First-principles data

a-InGaZnO (In:Ga:Zn = 2:1:3), O atom (bonded to 1 In and 3 Zn at 1.89 to 2.27 Å), defect-free, quenched sample 3
functional: LAK on r2SCAN geometries
remark: such values missed their lab check; a learned potential made the glass
¹⁷O QCC (C_Q): 1.74 MHz

elementary step SiH2I2* → SiHI2* + H* on the Si termination of NiSi2(111) at 15.6 nm⁻² Ni precoverage, 1.15 nm² cell
functional: harmonic transition-state theory on optB88-vdW//rev-vdW-DF2
remark: the same calculation in rev-vdW-DF2 missed its lab check on clean surfaces' barriers
log10 of the reverse rate constant in s⁻¹ at 300 °C, per site at unit coverages: 13.1
base-10 logarithm of the reactive sticking coefficient at 300 °C: 0.0

tetragonal Al3Hf (I4/mmm), free-standing 0.81 nm diameter [100] nanowire, D022 structure, 12 atoms per repeat, as Al9Hf3
functional: RPBE on rescaled r2SCAN geometries
remark: not checked against measurements
energy ΔE above the bulk crystalline phase (T = 0 K): 0.974 eV/atom
energy relative to bulk, normalised to the nominal surface area (T = 0 K): 1.82 J/m^2

trigonal Ni2Al3 (P-3m1), vacancy-assisted tungsten migration, on Ni's site, paired with a vacancy of Ni
functional: optB86b-vdW on r2SCAN geometries
remark: not checked against measurements; an upper bound; activation energies built on it missed their lab check
in-plane migration barrier, (001) plane: 2.31 eV
upper bound on the migration barrier for three-dimensional diffusion: 2.95 eV
highest transition-state energy among the impurity hops, referenced to the ground-state impurity–vacancy complex: 2.08 eV

reaction Co(iPr-amd)2(g) + 24 N2O(g) → Co(s) + 12 CO2(g) + 4 HCN(g) + 15 H2(g) + 24 N2(g), iPr-amd: N,N'-diisopropylacetamidinate
functional: optB88-vdW//rev-vdW-DF2
remark: this method missed its lab check, putting depositions too far uphill
reaction energy without zero-point or thermal corrections: -45.97 eV
Gibbs reaction energy at 200 °C, all gases at 1 bar each: -70.32 eV
Gibbs reaction energy at 300 °C, all gases at 1 bar each: -74.48 eV
Gibbs reaction energy at 400 °C, all gases at 1 bar each: -78.72 eV

substitutional Fe on the Pt site in freestanding 1T-PtS2 monolayer
functional: HSE06
remark: such sites, shapes and spins missed their lab check
total spin moment, charge state +1: 3 μ_B
nearest-neighbour Fe–S distance in charge state +1: 2.35 angstrom
Q_B(Fe) at q = +1: 1.26 e
total spin moment, charge state 0: 2 μ_B
nearest-neighbour Fe–S distance in charge state 0: 2.34 angstrom
Q_B(Fe) at q = 0: 1.13 e

the first intermediate in the aqueous cleavage of the Si-O bond of Si(CH3)2(OH)-OSi(OH)3 (a cluster model of a low-k organosilicate) by HF with H3PO4, 3 further explicit waters, etchant at 1 mol/L, its parts already together, associative path; at this point: adduct
functional: ωB97M-V/SMD//B3LYP-D4
Si-O Wiberg bond order (bond to the leaving group): 0.67
IAO charge on the central Si atom: 1.71 e
IAO charge on the leaving O: -1.00 e
Si–F Wiberg index for the newly created bond: 0.47

cleavage of the In–N bond by aqueous F⁻ in the InCl2(H2O)-NHIn(OH)2(H2O) cluster model of InN, 3 further explicit waters, etchant at 1 mol/L, a path on which the metal first binds the new group
functional: r2SCAN-D4/SMD//B3LYP-D4
remark: this method missed its lab check; the metal has fewer neighbors than in many solids, so may react far more easily than its film; the metal may hold too few waters; ωB97M-V's barriers on metals are below measured ones; forms with a further bridge, which can be much lower, were left out
overall free-energy barrier ΔG‡ (25 °C, largest climb from the reactants or any earlier minimum): 67.8 kJ/mol
log10 of the pseudo-first-order Eyring rate constant per bond in s⁻¹ at 25 °C and 1 mol/L etchant: 0.9

Rh interstitial in a-LaAlO3, charge 0, mean over cells' lowest sites
functional: PBEsol on r2SCAN geometries
remark: not checked against measurements; a learned potential made the glass
solution energy relative to bulk Rh: 2.82 eV
solution energy relative to a free rhodium atom: -3.86 eV

formation of adsorbed cyclic cyclo[CH(O)CHCHCHCHCH] and W from adsorbed W(C6H6) and O on W(110)
functional: rev-vdW-DF2
remark: this method missed its lab check; an adsorbate's ring lies on the surface, and has nearly left its metal; the barrier may be far too high, as the path may not begin at the reactant's lowest pose; only an estimate, as no saddle converged
activation energy E_a (reference: reactants adsorbed separately): 2.46 eV

amorphous In-Zn-O with In:Zn = 1:2, Zn atom (bonded to 5 O; 3.02 Å from the defect) at interstitial H (charge -1; as a hydroxyl; nearest metals Zn at 2.5 Å, Zn at 2.6 Å, Zn at 2.6 Å, In at 2.7 Å and In at 2.7 Å)
functional: r²SCAN
remark: such values missed their lab check; a learned potential made the glass; it may ionize in a larger cell; metals trap two of the electrons, and in HSE06 such forms are almost never as stable as charge +1; includes a lasting rearrangement of the glass
⁶⁷Zn NMR quadrupolar coupling parameter C_Q: 12.1 MHz
quadrupole asymmetry parameter η: 0.62

bilayer of GaSe-type GaInS2 (S-In-Ga-S from the bottom) on SnS2 in AbC BaaB stacking, sites lettered from the bottom, anions in capitals, strained to a common lattice
functional: LDA
remark: not checked against measurements
VBM energy with the top-side vacuum level set to zero: -6.178 eV
conduction band edge with respect to the vacuum level above the slab: -5.105 eV

homogeneous gas reaction in which NbCl5 and Ga(CH3)3 swap ligands to yield Nb(CH3)Cl4 and Ga(CH3)2Cl
functional: ωB97X-D3(BJ)
ΔS_r(T = 298 K, P = 1 bar): 15.0 J/(mol K)
ΣZPE(products) − ΣZPE(reactants): 2.1 kJ/mol

orthorhombic LuAlSi (Cmcm), (010) top surface, current in that plane and perpendicular to [100], single crystal with fully diffuse surfaces
functional: r2SCAN + a Boltzmann size-effect model
remark: not checked against measurements; its bulk resistivity comes from a calculation that missed its lab check
line resistivity at 295 K (5 nm CD, aspect ratio 1): 55.9 μΩ·cm
line resistivity at 295 K (10 nm CD, aspect ratio 1): 34.2 μΩ·cm
line resistivity at 295 K (20 nm CD, aspect ratio 1): 23.3 μΩ·cm

bare (111)-oriented palladium surface, Ti atom (in Cl3Ti; bonded to 3 Cl, and to 3 Pd of the surface) of the adsorbed product of the step TiCl4 → TiCl3* + Cl*, coverage 0.95 per nm²
functional: r2SCAN ΔSCF on r2SCAN+rVV10 geometries
remark: not checked against measurements; the product may have lower forms; less sure for a transition metal in a compound
XPS chemical shift of Ti 2p3/2 vs. Ti bonded to 4 Cl in TiCl4(g) (adsorbate-free surface work function added): -4.39 eV
titanium 2p3/2 chemical shift (initial-state part, relative to titanium bonded to 4 Cl in TiCl4 vapour, after adding the work function of the surface without adsorbates): -0.95 eV
final-state (FS) term of the Ti 2p3/2 CLS (ref. Ti bound to 4 Cl in TiCl4 gas, adsorbate-free surface WF added): -3.44 eV

tetragonal HfSiO4 (I41/amd), tungsten replacing hafnium (WHf)
functional: r²SCAN
remark: the spin is unsure
m_loc(W), q = -1, PAW-sphere projection: 2.58 μ_B

clean Cu(110) surface after addition of 2.8 S/nm², recoil ejection of S from the surface, kick along the outward normal to the S atom, which has 5 S-Cu bonds to the surface and is outermost, 0.72 nm² cell at 0 K, one trajectory after a recoil of 5.594 eV
functional: r2SCAN molecular dynamics
restoring force on S at 9.22 fs: 2.37 eV/Å
restoring force on S at 19.88 fs: 3.09 eV/Å
restoring force on S at 33.39 fs: 2.72 eV/Å
restoring force on S at 48.54 fs: 1.35 eV/Å
restoring force on S at 72.48 fs: 0.79 eV/Å
restoring force on S at 106.46 fs: 0.25 eV/Å

amorphous Ga-Zn-O with Ga:Zn = 1:5, O atom (bonded to 1 Ga and 3 Zn; 2.99 Å from the defect) at an O vacancy (charge +2; the missing O was bonded to 1 Ga and 2 Zn; nearest metals Zn at 2.2 Å, Zn at 2.3 Å, Ga at 2.7 Å, Ga at 3.1 Å and Zn at 3.3 Å)
functional: LAK on r2SCAN geometries
remark: such values missed their lab check; a learned potential made the glass; includes a lasting rearrangement of the glass; the sign means little, as η is near 1
¹⁷O QCC (C_Q): 3.09 MHz

TS1 for hydrolysis of the Si-N bond by water in the silicon nitride cluster Si(OH)3-NHSiH3, aqueous, 6 further explicit waters, in pure water, associative path; at this point: Si-O forms
functional: ωB97M-V/SMD//B3LYP-D4
Si-N Wiberg bond order (bond to the leaving group): 0.45
IAO charge on the central Si atom: 1.83 e
IAO charge on the leaving N: -0.94 e
Wiberg index of the developing Si···O bond: 0.22

aqueous cleavage of the Si-C bond of Si(OH)2-CH2 in the ring Si(OH)2CH2(SiH2CH2) (a cluster model of SiC or SiCO) by acid hydrolysis with H3O⁺, 3 further explicit waters, etchant at 1 mol/L, an alternative to the lowest path found, dissociative path
functional: LC-ωPBE-D3(BJ)/SMD//B3LYP-D4
remark: this method missed its lab check; rough, as a constrained structure stands in for a saddle; probably too high, as the hydronium must stay beside the bond
overall free-energy barrier ΔG‡ (25 °C, largest climb from the reactants or any earlier minimum): 116.9 kJ/mol

gas-phase oxidative addition Ru(Me-amd)2(CO) + CH3OH → RuH(Me-amd)2(CH3O)(CO), Me-amd: N,N'-dimethylacetamidinate
functional: transition-state theory with Eckart tunneling on ωB97M-V//ωB97X-D3(BJ)
remark: this method missed its lab check on rates; part of the path wasn't followed, so the barrier may be higher; may be far slower at low pressure
log10 per-collision reaction probability (HPL, 100 °C): -16.9
log10 per-collision reaction probability (HPL, 200 °C): -14.6
log10 per-collision reaction probability (HPL, 300 °C): -13.0
log10 per-collision reaction probability (HPL, 400 °C): -11.9

Zn replacing Al near the interface of an amorphous Al2O3 layer on amorphous InGa3Zn2O8, 0.7 Å into the amorphous Al2O3 from interface 1, at a site bonded to 6 O
functional: TASK
remark: one site in one model; one charge is only metastable; the glass itself may hold the carrier; the same calculation in HSE06 missed its lab check
ε(0/-1) − E_VBM, a-InGa3Zn2O8: -0.21 eV

zinc-blende SiGe (F-43m), Hg on Si's site, an ordered alloy, charge 0, spin 1, about C3v symmetry, nucleus: Si with 4 Ge at 2.40 Å, 5.97 Å from the atom with the most spin, mean of 6 alike
functional: PBEsol on HSE06 geometries
remark: the ground state is unsure; the isotropic part lacks core polarization
²⁹Si isotropic hyperfine coupling constant: -3.32 MHz
anisotropic ²⁹Si hyperfine constant b (A∥ = a + 2b): -1.20 MHz

tetragonal Ru2Al3 (I4/mmm), vacancy-assisted nickel migration, on Al's site, paired with a vacancy of Al
functional: r²SCAN
remark: not checked against measurements; an upper bound; activation energies built on it missed their lab check
in-plane migration barrier, (001) plane: 0.97 eV
upper bound on the migration barrier for three-dimensional diffusion: 2.55 eV
highest transition-state energy among the impurity hops, referenced to the ground-state impurity–vacancy complex: 0.49 eV

monoclinic HfO2 (P21/c), tantalum–scandium complex (TaHf–ScHf), charge -1, spin 1/2, about C1 symmetry, nucleus: Ta with 7 O at 2.01 to 2.24 Å, part of the defect and with the most spin
functional: DD-PBE0 on HSE06 geometries
integrated spin magnetization in the atom's Voronoi volume: 0.674 electrons

gas-phase dissociation Sc(NHMe)3⁺ → Sc(NHMe)2⁺ + NHMe
functional: ωB97M-V//ωB97X-D3(BJ)
remark: not checked against measurements
0 K dissociation energy: 1.90 eV

β-Si3N4 (P63/m), Mg on Si's site next to Ti on Si's site, net spin 1 μB at charge +1 and 0 μB at charge 0
functional: HISS
remark: such values missed their lab check
photon energy of vertical emission on electron capture at charge +1, if radiative: 4.99 eV
E_abs for hole photoemission to the valence band from q = +1 (vertical): 1.64 eV

monoclinic ZrO2, diffusion of the F_O-V_O complex, path: the lowest for long-range travel within one plane, charge +1
functional: DD-r2SCAN
remark: a rival form or path lies close; not checked against measurements
migration volume ΔV_m = ∂E_m/∂P: -0.8 Å³
strain derivative of the migration barrier for biaxial strain in the (001) plane (tensile positive): 3 meV/%
strain derivative of the migration barrier for uniaxial stress along [100] (tensile strain positive): -13 meV/%

amorphous In-Zn oxide (In:Zn = 1:3), 15 O atoms (those within 4 Å of the defect) at an O vacancy (charge 0; the missing O was bonded to 3 In and 1 Zn; nearest metals In at 1.8 Å, In at 2.0 Å, Zn at 2.5 Å, In at 2.7 Å and In at 3.5 Å)
functional: r²SCAN
remark: not checked against measurements; a learned potential made the glass; it may ionize in a larger cell
initial-state ⟨E_B(defect) − E_B(no defect)⟩ for the O 1s level of the same atoms: -0.01 eV

trigonal W2C (P-31m), interstitial fluorine atom (F_i), under 1 bar of F2, if no compound forms
functional: PBEsol on rescaled r2SCAN geometries
remark: not checked against measurements
log10 of the equilibrium concentration of dissolved F in atoms per host atom at 100 °C: -10.3
log10 of the equilibrium concentration of dissolved F in atoms per host atom at 400 °C: -7.6
log10 of the equilibrium concentration of dissolved F in atoms per host atom at 800 °C: -6.3

fluorinated rutile SnO2(110), with 9.3 F per nm², reaction Sn* + 4 F* + 3 Ga(NMe2)3(g) → Sn vacancy + SnF(NMe2)3(g) + 3 GaF(NMe2)2(g) at a top Sn atom (originally bonded to 5 O and 1 F), 1.29 nm² cell
functional: r2SCAN+rVV10
remark: this method missed its lab check on which materials etch; sensitive to the slab's thickness
net reaction energy per atom removed: 5.32 eV

Ru(0001), with a quarter layer of O in hcp hollows (2×2), band of the rock of CH3 bonded to C (mixed with the twist of CH2 bonded to C and two Ru; the 4th highest in wavenumber of 4 such; one mode per cell) at the reacting site after the step ZnEt2 → ZnEt* + Et*, 1.0 nm² cell
functional: PBEsol
remark: such values missed their lab check in r2SCAN+rVV10; the product may have lower forms
ω_harm: 824 cm-1